First-principles data

Crystal; Space group; Theory; Bulk modulus [GPa]; lab value
LuCsTeSe; #160; DFT-PBEsol; 35; -
La₂Ge₂Te; #166; DFT-HSE06; 62; -
CsGaF4; P4/mmm; PET-MAD-S 1.6 (machine-learned potential); 57; -
NbScSr₂O₆; #225; DFT-PBEsol; 164; -
CrTi₅Se₆; #162; MACE-MPA-0 (machine-learned potential); 93; -
GaZn₂Cu₄Mg; #123; DFT-PBEsol; 115; -
TiPtRhZn; I-4m2; DFT-PBEsol; 217; -
Pd₇Ti; #225; DFT-PBEsol; 205; -
ordered InP₀.₂₅As₀.₅Sb₀.₂₅; #115; PET-OMAD-S (machine-learned potential); 52; -
Ir₂Cr; #12; DFT-PBEsol; 332; -
Ag3SeO4F; P-43m; HISS; 62; -
Be2PN3; Cmc21; PET-OMAD-S (machine-learned potential); 220; -
ordered Zr₂NTe₀.₅Se₀.₅; #187; DFT-PBEsol; 160; -
AuBa₂N; #160; PET-OMAD-S (machine-learned potential); 40; -
ordered CsMgP₀.₅Sb₀.₅; #99; PET-MAD-S 1.6 (machine-learned potential); 21; -
AlN; #136; PET-OMAD-S (machine-learned potential); 183; AlN (wurtzite, P63mc): bulk modulus 211 GPa